First-principles data

With r²SCAN+rVV10, we obtain for the reaction SiH4(g) + H* → SiH3* + H2(g) (exchange with a surface group; the molecule's Si atom gives one of its own H atoms to the leaving group, and takes the surface's) at a surface Ge atom on Ge(111)-H surface (cell cross-section 1.25 nm² parallel to the surface) a lower bound on the imaginary frequency of the transition state of 1046 cm^-1.
Calculations on H2 adsorbed on a full inhibitor layer of acetylacetone (enol) (bound by Hacac + OH* → C5H7O2* + H2O; 2.8 per nm²) on (0001) surface of wurtzite CoO bearing 5.7 bridging OH groups per square nanometre, representing cobalt native oxide (cell footprint 1.40 nm²) with r²SCAN+rVV10 yield a μ_cell(after adsorption) − μ_cell(before adsorption), positive for the positive end outward of 0.00 e Å, a shift in the adsorption energy due to zero-point vibrations of 0.07 eV and a ΔS_ads^harm at 250 °C, 1 bar of -85 J/(mol K).
Calculations on an O atom (bonded to 1 In, 1 Ga and 2 Zn; 2.75 Å from the defect) at an O vacancy holding one H (charge +1; as H on metal; the missing O was bonded to 1 In, 1 Ga and 2 Zn; nearest metals Zn at 1.8 Å, In at 2.2 Å, Zn at 2.3 Å, Zn at 3.0 Å and Ga at 3.1 Å) in a-InGaZnO4 (cooling rate 3 K/ps) with DFT-r2SCAN (remark: not checked against measurements; a learned potential made the glass; without the cell's charged background, about 0.2 eV higher per unit of positive charge; with the core hole its sign may differ) yield an initial-state O 1s binding energy relative to the average for oxygen in the defect-free film of 0.40 eV and an initial-state contribution to the O 1s binding energy shift, referenced to the same atom with no defect present of 0.09 eV.
With DFT-r2SCAN, we obtain for antimony incorporated on the gallium sublattice (Sb_Ga) in gallium(III) arsenide (charge 0, atom: Sb with 4 As at 2.69 to 2.74 Å, part of the defect) a ground-state partial charge on antimony from Bader analysis of 0.59 e.
Calculations on the gas-phase reaction Ge(NMe2)3(OiPr) → Ge(NMe2)2(OiPr) + NMe2 with PBE0-D3(BJ) yield a Ge-N bond length to the leaving ligand in the reactant of 1.827 Å, a total WMBO to the leaving ligand of 0.81, a relaxed stretching force constant of the bond being broken of 316 N/m, a net Bader charge on the leaving group in the reactant of -0.55 e and an electronic dissociation energy to unrelaxed fragments of 315 kJ/mol.
Calculations on w-GaN:Lu with Lu at 16.7% of cation sites ((0001) film, +2% epitaxial strain, one Ga40Lu8N48 SQS supercell) with DFT-r2SCAN (remark: not checked against measurements) yield a thickness-extensional coupling factor squared, k_t² of 8.5 %.
With DFT-r2SCAN, we obtain for an O atom (bonded to 3 In; 3.45 Å from the defect) at an O vacancy holding one H (charge +1; as H on metal; the missing O was bonded to 3 In and 1 Ga; nearest metals In at 2.2 Å, In at 2.3 Å, Zn at 2.8 Å, In at 2.8 Å and Ga at 3.3 Å) in a-InGaZnO (In:Ga:Zn = 4:1:1) (remark: not checked against measurements; a learned potential made the glass; without the cell's charged background, about 0.2 eV higher per unit of positive charge; with the core hole its sign may differ) an initial-state O 1s binding energy relative to the average for oxygen in the defect-free film of -0.08 eV and an initial-state contribution to the O 1s binding energy shift, referenced to the same atom with no defect present of 0.04 eV.
Calculations on amorphous gallium zinc oxide (Ga:Zn = 5:1 in atomic ratio) with interstitial oxygen (at a site where it rests at charge 0 as a peroxide ion, with O bonded to Ga at 1.89 Å, and O bonded to Ga at 1.93 Å, Ga at 1.96 Å) with DD-PBE0 (remark: a learned potential made the glass; not checked against measurements, and a related check on crystals missed; one site in one model) yield a trap depth E_c − E_t (0/2−) of 1.86 eV and a trap level E_t − E_v (0/2−) of 2.78 eV.
With transition-state theory on optB88-vdW//r²SCAN+rVV10, we obtain for the reaction [C2H3O2]* + Hf(NMe2)4 → NMe2* + [C2H3O2]Hf(NMe2)3 (Hf(NMe2)4 = tetrakis(dimethylamido)hafnium) at a full inhibitor layer of acetic acid (bound by AcOH + OH* → C2H3O2* + H2O; 3.4 per nm²) on amorphous SiO2 with 4.1 OH per nm² (1.45 nm² cell, gas at 10 Pa) (remark: not checked against measurements; from a constrained structure, not a true saddle; one patch of a glass that a learned potential made; the slab has a lower form; with estimated vibrations) an Arrhenius activation energy for reaction from the adsorbed state (250 °C) of 0.21 eV, a log10[k(250 °C)/s⁻¹] for the adsorbed precursor state reacting of 11.1, a log10(k_rev/s⁻¹) at 250 °C of 3.8 and a log10 of the probability of reaction per gas-surface collision at 250 °C of -0.3.
Calculations on cadmium incorporated on the magnesium sublattice (Cd_Mg) in magnesia (charge state q = 0) with DFT-HSE06 yield a Cd–O distance to the 6 nearest O neighbors of 2.22 Å and a radial force constant k_r between Cd and each of its 6 nearest O neighbours of 5.6 eV/Å².
With HSE06 on r²SCAN geometries, we obtain for an O atom (bonded to 1 In, 1 Ga and 1 Zn; 2.00 Å from the defect) at interstitial H (charge -1; as a hydroxyl; nearest metals Zn at 2.5 Å, Ga at 2.9 Å, In at 2.9 Å, Ga at 2.9 Å and In at 3.0 Å) in a-InGaZnO (In:Ga:Zn = 3:1:2) (remark: such values missed their lab check; a learned potential made the glass; it may ionize in a larger cell; metals trap two of the electrons, and in HSE06 such forms are almost never as stable as charge +1) a NQCC C_Q for ¹⁷O of -4.49 MHz.
Calculations on one CO molecule in organosilicate glass (SiCOH) with one methyl group to each Si (modelled as Si22C22O33H66) (at one cell's lowest site, centred 2.43 Å from the nearest atom of the undisturbed glass, closest contact O to H 2.67 Å) with rev-vdW-DF2 on r²SCAN+rVV10 geometries (remark: not checked against measurements; the glass is a bond-switching model) yield a ΔE_sol (free gas → dissolved state, negative if exothermic) of -0.21 eV.
With harmonic transition-state theory on rev-vdW-DF2, we obtain for the reaction of adsorbed hfac with adsorbed HCOOH to give adsorbed Hhfac and adsorbed HCOO on Cu(111) (Hhfac: hexafluoroacetylacetone (enol), hfac: hexafluoroacetylacetonate) (remark: this method missed its lab check on barriers) a log10 of the forward rate constant in site⁻¹ s⁻¹ at 200 °C and unit coverages of 11.9, a log10 of the forward rate constant in site⁻¹ s⁻¹ at 300 °C and unit coverages of 11.7, a log10 of the forward rate constant in site⁻¹ s⁻¹ at 400 °C and unit coverages of 11.6 and a log10(k_rev/s⁻¹) at 300 °C, per site at unit coverages of 10.4.
With ωB97M(2) with measured sublimation enthalpies, we obtain for the reaction Rh(Me-amd)(CO)2(g) → Rh(s) + 1/2 CH3NC(CH3)NCH2(g) + HCN(g) + 2 CO(g) + CH4(g) (Me-amd: N,N'-dimethylacetamidinate) (remark: the same calculation in ωB97M-V missed its lab check) a reaction enthalpy at 298 K of 1.62 eV.
With transition-state theory on rev-vdW-DF2//r²SCAN+rVV10, we obtain for the reaction Ru(PhEt)(Et-chd) → Ru(PhEt)* + Et-chd* (Ru(PhEt)(Et-chd) = (1-ethyl-1,4-cyclohexadiene)(ethylbenzene)ruthenium) at a full inhibitor layer of bis(dimethylamino)dimethylsilane (bound by SiMe2(NMe2)2 → SiC6H17N2* + ½ H2; 1.9 per nm²), less one molecule per cell, on bare (0001) face of ruthenium (at a gas pressure of 10 Pa, in a 1.57 nm² simulation cell) (remark: not checked against measurements; its electronic state is in doubt; with estimated vibrations) a log10(k_rev/s⁻¹) at 250 °C of 5.5.
Calculations on the gas-phase reaction W((CH3)3CN)2(N(CH3)2)2 → W((CH3)3CN)2(CH3NCH2) + HN(CH3)2 with transition-state theory on ωB97M(2)//PBE0-D3(BJ) with Lindemann falloff (remark: the same calculation in ωB97M-V missed its lab check on main-group rates; the saddle lies below the separated products; a species has a lower, rearranged form) yield an upper bound on the rate constant as log10(k/s⁻¹), 300 °C, 100 Pa N2 of -5.3.